Simulation summary

Task: estimate the DFT-r2SCAN result for MgSnH₆ [P312, trigonal].
Answer: calculated smallest direct gap 1.514 eV

Q: What does DFT-HSE06 give for CaAgSb [Pnma, orthorhombic] ((001) in-plane biaxial strain of +1.5%, no out-of-plane cell relaxation)?
A: The calculated smallest direct gap is 0.840 eV, the median energy of the optical transitions is 3.314 eV, the energy relative to the unstrained cell is 3.891 meV/atom and the mean in-plane stress, positive in tension is 1.692 GPa.

Task: estimate the QSGW result for Xe (xenon) [Im-3m, cubic] (1.5 GPa).
Answer: calculated smallest direct gap 9.857 eV and median energy of the optical transitions 13.38 eV
Experiment gives Xe (solid, Fm-3m) at ambient pressure a band gap of 9.3 eV (55 K).

Task: estimate the DFT-r2SCAN result for RbPbRhF6 [F-43m] (at 2 GPa).
Answer: calculated smallest direct gap 2.518 eV

Q: What does DFT-HSE06 give for rock salt baria?
A: The calculated smallest direct gap is 3.329 eV and the hole mass (harmonic mean over directions) is 0.952 m_e.
In experiments on it, the smallest direct gap is 3.98 eV (NaCl type, single crystal, 2 K, direct gap at X point).

Task: estimate the r2SCAN+D3(BJ) result for C₄H₅N₃O₂ [P1, triclinic] (uniaxial strain ε = +3% along [100]).
Answer: calculated smallest direct gap 2.386 eV

Task: estimate the DFT-r2SCAN result for LiAgPb₂Te₂F₂ [P-4m2, tetragonal].
Answer: calculated smallest direct gap 1.557 eV

Task: estimate the PBE0 result for Cu₂HgTiS₄ [I-42m, tetragonal].
Answer: calculated smallest direct gap 2.178 eV

Task: estimate the DFT-r2SCAN result for Pb2CdSn2S5 [R-3m] (+0.5% biaxial strain in the (0001) plane).
Answer: calculated smallest direct gap 0.484 eV

Q: What does DFT-HSE06 give for AgGa2PSe2 [I-4m2] (+0.5% biaxial strain in the (001) plane)?
A: The calculated smallest direct gap is 1.285 eV, the energy relative to the unstrained cell is 0.295 meV/atom and the mean in-plane stress, positive in tension is 0.439 GPa.

Task: estimate the HSE06+D3(BJ) result for C8H7BrO2 [P-1] (+2% biaxial strain in the (001) plane, other dimensions held).
Answer: calculated smallest direct gap 3.474 eV

Task: estimate the HSE06+D3 result for C₆F₄I₂ [P2₁/c, monoclinic] (+2% equibiaxial strain in (001)).
Answer: calculated smallest direct gap 3.977 eV

Task: estimate the DFT-HSE06 result for Ge₆Se₅Te [C2/m, monoclinic] (uniaxial strain ε = +1% along [010]).
Answer: calculated smallest direct gap 0.332 eV

Task: estimate the r2SCAN+D3(BJ) result for AlSH [P1].
Answer: calculated smallest direct gap 3.042 eV

Q: What does vdW-DF3-opt1 give for CaInI₃ [Cmcm, orthorhombic]?
A: The calculated smallest direct gap is 2.846 eV.

Q: What does DFT-HSE06 give for Cd2Be3O5 [I-4m2]?
A: The calculated smallest direct gap is 2.822 eV.